According to DFT-LDA, cubic CoVSi [F-43m, cubic] (+0.8% biaxial strain in the (001) plane) (remark: without LO-TO splitting) has a highest phonon wavenumber at q = 0 (without LO–TO splitting) of 380 cm^-1.
At the DFT (PBEsol) level, MgCr2SnO6 [R3] shows a cell volume per atom of 10.3 A^3/atom.
According to DFT (PBEsol), rhombohedral Al3FeTiZr [R3m, rhombohedral] (remark: without LO-TO splitting) has a highest phonon wavenumber at q = 0 (without LO–TO splitting) of 507 cm^-1.
At the HISS level, orthorhombic VWNbC3 [Amm2, orthorhombic] shows a cell volume per atom of 10.2 A^3/atom.
According to DFT (PBEsol), karelianite (vanadium trioxide) (-3.6% biaxial strain in the (10-10) plane) (remark: doubtful) has a ΔE vs. the undeformed cell of 29.17 meV/atom and an average of the two in-plane principal stresses (tension taken as positive) of -12.73 GPa.
According to DFT (PBEsol), monoclinic AuTlI2 [C2/m, monoclinic] (+0.5% uniaxial strain along [001]) has a cell volume per atom of 39.0 A^3/atom.
At the SOGGA level, rhombohedral Ag2AuCo [R3m, rhombohedral] (on the lattice of PtAuAg2) shows an electronic density of states near the Fermi level (within about 0.2 eV) of 0.827 states/eV per atom, a Fermi-surface average of v_F of 3.810 10⁵ m/s, a spin polarisation near the Fermi level of -65.76 % and a maximum spin magnetic moment on a single atom of 1.846 μ_B.
At the DFT (PBEsol) level, tetragonal VW2Ti3 [P4/mmm, tetragonal] (remark: not the ground state; doubtful) shows an elastic constant C33 of 227.9 GPa, an elastic constant C44 of 36.45 GPa, a polycrystalline Poisson's ratio ν (Hill average) of 0.405, a longitudinal sound speed in the polycrystalline material of 4.758 km s⁻¹, a speed of sound (shear waves, polycrystal) of 1.906 km s⁻¹ and an elastic Debye temperature θ_D of 259.2 K.
At the PET-MAD-S 1.6 (machine-learned potential) level, orthorhombic Mo2SbP [Pmn21, orthorhombic] shows a lowest zone-centre optic mode frequency (negative when imaginary) of 117.1 cm^-1.
At the PET-OMat-S (machine-learned potential) level, monoclinic Au4Sr3BaSb4 [C2/m, monoclinic] shows a Hill shear modulus of 24.94 GPa, a Young's modulus (Voigt–Reuss–Hill average) of 63.28 GPa, a polycrystalline Poisson's ratio ν (Hill average) of 0.269, a longitudinal sound speed in the polycrystalline material of 3.180 km s⁻¹, a speed of sound (shear waves, polycrystal) of 1.789 km s⁻¹ and an elastic Debye temperature θ_D of 191.2 K.
According to HSE03, monoclinic Sn2GeSe2S [Cm, monoclinic] (remark: doubtful) has a direction-averaged hole mass m_h (harmonic mean) of 0.179 m₀.
At the rVV10 level, rhombohedral Pb2CaBr6 [R-3m, rhombohedral] shows a cell volume per atom of 34.4 A^3/atom.